First-principles data

Calculations on an H atom (neighbours In at 2.29 Å (which has 5 O); nearest O at 2.36 and 2.42 Å) with the most spin in its sphere at interstitial H (charge 0; as H on metal; nearest metals In at 2.3 Å, Ga at 3.1 Å, In at 3.1 Å, Zn at 3.2 Å and In at 3.2 Å) in InGaZnO4 in a low-density amorphous state at 5.24 g/cm³ with HSE06 on r2SCAN geometries (remark: a learned potential made the glass; this form is never the stable one in HSE06) yield an A_iso(¹H) of 1258 MHz, a smallest-magnitude principal value of the ¹H hyperfine tensor of 1253 MHz, an intermediate-magnitude principal value of the ¹H hyperfine tensor of 1258 MHz and a largest-magnitude principal value of the ¹H hyperfine tensor of 1262 MHz.

With LAK on r2SCAN geometries, we obtain for an H atom (neighbours Zn at 1.70 Å (which has 4 O); nearest O at 2.33 and 2.47 Å) with the most spin in its sphere at interstitial H (charge 0; as H on metal; nearest metals Zn at 1.7 Å, Ga at 2.5 Å, Ga at 2.8 Å, Ga at 2.9 Å and In at 2.9 Å) in amorphous InGaZnO_x (In/Ga/Zn molar ratio 1/2/1) (remark: a learned potential made the glass; this form is never the stable one in HSE06) an A_iso(¹H) of 1004 MHz, a smallest-magnitude principal value of the ¹H hyperfine tensor of 1002 MHz, an intermediate-magnitude principal value of the ¹H hyperfine tensor of 1005 MHz and a largest-magnitude principal value of the ¹H hyperfine tensor of 1006 MHz.

Calculations on an H atom (neighbours Zn at 1.65 Å (which has 3 O), In at 1.88 Å (5 O); nearest O at 2.44 and 2.66 Å) at an O vacancy holding one H (charge 0; as H on metal; the missing O was bonded to 1 In and 3 Zn; nearest metals Zn at 1.9 Å, Zn at 2.0 Å, In at 2.2 Å, Zn at 2.2 Å and Zn at 3.1 Å) in amorphous InGaZnO_x (In/Ga/Zn molar ratio 5/1/6) with LAK on r2SCAN geometries (remark: not checked against measurements; a learned potential made the glass; it may ionize in a larger cell; this form is never the stable one in HSE06) yield an A_iso(¹H) of 24.5 MHz, a smallest-magnitude principal value of the ¹H hyperfine tensor of 22.5 MHz, an intermediate-magnitude principal value of the ¹H hyperfine tensor of 23.1 MHz and a largest-magnitude principal value of the ¹H hyperfine tensor of 27.9 MHz.

Calculations on an H atom (neighbours Zn at 1.68 Å (which has 3 O), Zn at 1.78 Å (3 O); nearest O at 2.66 and 2.71 Å; H at 1.98 Å) with the most spin in its sphere at an O vacancy holding two H (charge +1; as two H on metals; the missing O was bonded to 1 In and 3 Zn; nearest metals Zn at 1.9 Å, Zn at 2.1 Å, Zn at 2.2 Å, In at 2.4 Å and Zn at 3.0 Å) in amorphous In-Zn oxide (In:Zn = 1:3) with LAK on r2SCAN geometries (remark: a learned potential made the glass; the structure isn't a minimum in HSE06; this form is never the stable one in HSE06) yield an A_iso(¹H) of 446 MHz, a smallest-magnitude principal value of the ¹H hyperfine tensor of 445 MHz, an intermediate-magnitude principal value of the ¹H hyperfine tensor of 446 MHz and a largest-magnitude principal value of the ¹H hyperfine tensor of 449 MHz.

Calculations on an H atom (neighbours Ga at 1.61 Å (which has 3 O), Zn at 1.68 Å (3 O); nearest O at 2.57 and 2.73 Å) at an O vacancy holding one H (charge 0; as H on metal; the missing O was bonded to 2 Ga and 1 Zn; nearest metals Ga at 1.6 Å, Ga at 2.0 Å, Zn at 2.2 Å, Ga at 3.3 Å and Ga at 3.5 Å) in amorphous gallium-zinc oxide (1:1 Ga:Zn) with HSE06 on r2SCAN geometries (remark: not checked against measurements; a learned potential made the glass; it may ionize in a larger cell; this form is never the stable one in HSE06) yield an A_iso(¹H) of 74.5 MHz, a smallest-magnitude principal value of the ¹H hyperfine tensor of 67.1 MHz, an intermediate-magnitude principal value of the ¹H hyperfine tensor of 67.5 MHz and a largest-magnitude principal value of the ¹H hyperfine tensor of 88.9 MHz.

With HSE06 on r2SCAN geometries, we obtain for an H atom (neighbours Ga at 1.67 Å (which has 3 O), Ga at 1.88 Å (3 O); nearest O at 2.71 and 2.72 Å) at an O vacancy holding one H (charge 0; as H on metal; the missing O was bonded to 3 Ga; nearest metals Ga at 1.8 Å, Ga at 1.9 Å, Ga at 2.8 Å, Ga at 2.9 Å and Zn at 3.4 Å) in amorphous Ga-Zn oxide (Ga:Zn = 5:1) (remark: not checked against measurements; a learned potential made the glass; the structure isn't a minimum in HSE06; this form is never the stable one in HSE06) an A_iso(¹H) of 79 MHz, a smallest-magnitude principal value of the ¹H hyperfine tensor of 71.0 MHz, an intermediate-magnitude principal value of the ¹H hyperfine tensor of 71.0 MHz and a largest-magnitude principal value of the ¹H hyperfine tensor of 95.0 MHz.

With r2SCAN, we obtain for an H atom (neighbours In at 1.86 Å (which has 4 O); nearest O at 2.43 and 2.69 Å) with the most spin in its sphere at interstitial H (charge 0; as H on metal; nearest metals In at 1.9 Å, Ga at 2.5 Å, In at 3.0 Å, Zn at 3.2 Å and In at 3.3 Å) in amorphous InGaZnO_x (In/Ga/Zn molar ratio 2/1/1) (remark: a learned potential made the glass; the structure isn't a minimum in HSE06; this form is never the stable one in HSE06) an A_iso(¹H) of 665 MHz, a smallest-magnitude principal value of the ¹H hyperfine tensor of 664 MHz, an intermediate-magnitude principal value of the ¹H hyperfine tensor of 665 MHz and a largest-magnitude principal value of the ¹H hyperfine tensor of 667 MHz.

With r2SCAN, we obtain for an H atom (no metal; nearest O at 2.28 and 2.31 Å) with the most spin in its sphere at interstitial H (charge 0; as unbonded H; nearest metals Ga at 2.4 Å, Ga at 2.4 Å, Ga at 2.5 Å, Ga at 2.7 Å and Ga at 3.0 Å) in amorphous-phase Ga2O3 (remark: a learned potential made the glass; this form is never the stable one in HSE06) an A_iso(¹H) of 1308 MHz, a smallest-magnitude principal value of the ¹H hyperfine tensor of 1301 MHz, an intermediate-magnitude principal value of the ¹H hyperfine tensor of 1310 MHz and a largest-magnitude principal value of the ¹H hyperfine tensor of 1313 MHz.

With r2SCAN, we obtain for an H atom (neighbours Zn at 1.68 Å (which has 3 O), Zn at 1.75 Å (3 O); nearest O at 2.90 and 2.93 Å) at an O vacancy holding one H (charge 0; as H on metal; the missing O was bonded to 1 Ga and 2 Zn; nearest metals Zn at 1.8 Å, Zn at 2.1 Å, Zn at 2.7 Å, Zn at 2.8 Å and Ga at 2.8 Å) in amorphous gallium-zinc oxide (1:5 Ga:Zn) (remark: not checked against measurements; a learned potential made the glass; the structure isn't a minimum in HSE06; this form is never the stable one in HSE06) an A_iso(¹H) of 6.3 MHz, a smallest-magnitude principal value of the ¹H hyperfine tensor of 5.2 MHz, an intermediate-magnitude principal value of the ¹H hyperfine tensor of 5.8 MHz and a largest-magnitude principal value of the ¹H hyperfine tensor of 7.7 MHz.

With r2SCAN, we obtain for an H atom (neighbours Zn at 1.64 Å (which has 3 O), Zn at 1.69 Å (3 O); nearest O at 2.67 and 2.79 Å) at an O vacancy holding one H (charge 0; as H on metal; the missing O was bonded to 4 Zn; nearest metals Zn at 1.7 Å, Zn at 1.8 Å, Zn at 2.3 Å, Zn at 3.2 Å and Zn at 3.4 Å) in amorphous indium-zinc oxide (1:2 In:Zn) (remark: not checked against measurements; a learned potential made the glass; this form is never the stable one in HSE06) an A_iso(¹H) of 10.6 MHz, a smallest-magnitude principal value of the ¹H hyperfine tensor of 9.3 MHz, an intermediate-magnitude principal value of the ¹H hyperfine tensor of 9.9 MHz and a largest-magnitude principal value of the ¹H hyperfine tensor of 12.6 MHz.

Calculations on an H atom (neighbours Ga at 1.64 Å (which has 4 O), Zn at 2.02 Å (3 O); nearest O at 2.68 and 2.77 Å) at an O vacancy holding one H (charge 0; as H on metal; the missing O was bonded to 2 Ga and 1 Zn; nearest metals Ga at 1.7 Å, Zn at 2.0 Å, Ga at 2.8 Å, Ga at 3.3 Å and Ga at 3.3 Å) in amorphous InGaZnO_x (In/Ga/Zn molar ratio 1/3/2) with HSE06 on r2SCAN geometries (remark: not checked against measurements; a learned potential made the glass; it may ionize in a larger cell; this form is never the stable one in HSE06) yield an A_iso(¹H) of 5.5 MHz, a smallest-magnitude principal value of the ¹H hyperfine tensor of 4.5 MHz, an intermediate-magnitude principal value of the ¹H hyperfine tensor of 4.7 MHz and a largest-magnitude principal value of the ¹H hyperfine tensor of 7.2 MHz.

Calculations on an H atom (neighbours Ga at 1.61 Å (which has 4 O), Zn at 1.81 Å (4 O); nearest O at 2.32 and 2.48 Å) at an O vacancy holding one H (charge 0; as H on metal; the missing O was bonded to 1 Ga and 3 Zn; nearest metals Zn at 1.5 Å, Ga at 2.1 Å, Zn at 2.6 Å, Zn at 3.1 Å and Ga at 3.2 Å) in amorphous InGaZnO_x (In/Ga/Zn molar ratio 1/3/6) with r2SCAN (remark: not checked against measurements; a learned potential made the glass; this form is never the stable one in HSE06) yield an A_iso(¹H) of 9.3 MHz, a smallest-magnitude principal value of the ¹H hyperfine tensor of 8.0 MHz, an intermediate-magnitude principal value of the ¹H hyperfine tensor of 8.5 MHz and a largest-magnitude principal value of the ¹H hyperfine tensor of 11.4 MHz.